First-principles data

According to DFT-HSE06, V12O13 (P-1) has a density ρ of 5.40 g cm⁻³ and an energy above the lowest-energy combination of other phases of 20 meV atom⁻¹.

At the DFT-r2SCAN level, Li2Ba2Mg2Al2GeSiN8 (P-4) shows a shear modulus of elasticity of 73 GPa and a Young modulus of 181 GPa.